Simulation summary

Q: What does the study of adsorption in HSE06+D4 (starting from r²SCAN+rVV10's structures) give for Na₈SnSb₄(111) surface in Fd3̄m?
A: The energy of adsorption of CO from the D4-corrected HSE06 hybrid functional is -0.27 eV.

Task: estimate the the study of adsorption in HSE06+D4 (starting from r²SCAN's structures) result for RbGaTe₂(110) surface in I4/mcm.
Answer: energy of adsorption of CO from the D4-corrected HSE06 hybrid functional -0.31 eV

Task: estimate the the study of adsorption in HSE06+D4 (starting from r²SCAN's structures) result for HfOsSi(100) surface in Ima2.
Answer: energy of adsorption of CO from the D4-corrected HSE06 hybrid functional -3.594 eV

Q: What does the study of adsorption in HSE06+D4 (starting from r²SCAN's structures) give for the (01-11) surface of Li3NdP2 in P-3m1 (slab: large)?
A: The energy of adsorption of CO from the D4-corrected HSE06 hybrid functional is -0.49 eV.